monoclinic Ga2O3, complex formed by a F-on-O substitution and a vacancy on the Ga sublattice (F_O–V_Ga), charge +1, spin 3/2, on the Ga site with 4 O at a mean 1.84 Å and the O site with 3 Ga at a mean 1.91 Å, about Cs symmetry, nucleus: Ga with 4 O at 1.82 to 1.87 Å, 1.87 Å from the atom with the most spin, mean of 2 alike
functional: r²SCAN on HSE06 geometries
remark: the ground state is unsure
⁶⁹Ga quadrupole coupling constant: -18.8 MHz
∫(ρ↑ − ρ↓) dV over the atom's Voronoi cell: -0.007 electrons

hexagonal GaN, Mn-on-Ga substitution (Mn_Ga), charge 0, spin 2, about C3v symmetry, nucleus: Ga with 4 N at 1.94 to 1.97 Å, 3.17 Å from the atom with the most spin, mean of 3 alike
functional: r²SCAN on HSE06 geometries
⁶⁹Ga quadrupole coupling constant: 7.52 MHz
∫(ρ↑ − ρ↓) dV over the atom's Voronoi cell: 0.011 electrons

InGaZnO4 (P2/m), vacancy of O next to a vacancy of Zn, Ga and Zn ordered in rows, charge +1, spin 1/2, on the O site with 2 Ga and 2 Zn at a mean 1.99 Å, about C1 symmetry, nucleus: Ga with 4 O at 1.84 to 1.96 Å, 3.84 Å from the atom with the most spin
functional: hybrid DFT (HSE06)
remark: the sign means little, as η is near 1
⁶⁹Ga quadrupole coupling constant: 20.6 MHz
quadrupolar asymmetry parameter ηQ: 1